| formula | theory | remark | log₁₀ of the second-order rate constant (cm³ molecule⁻¹ s⁻¹) in the infinite-pressure limit at 100 °C | log₁₀ of the second-order rate constant (cm³ molecule⁻¹ s⁻¹) in the infinite-pressure limit at 200 °C | log₁₀ of the second-order rate constant (cm³ molecule⁻¹ s⁻¹) in the infinite-pressure limit at 300 °C | log₁₀ of the second-order rate constant (cm³ molecule⁻¹ s⁻¹) in the infinite-pressure limit at 400 °C |
|---|---|---|---|---|---|---|
| gas-phase protolysis Pt(MeCp)(CH3)3 + HI → Pt(MeCp)(CH3)2I + CH4 | transition-state theory with Eckart tunneling on r²SCAN-D4//ωB97X-D3(BJ) | the same calculation in ωB97M-V missed its lab check on rates | -24.2 | -22.2 | -20.8 | -19.8 |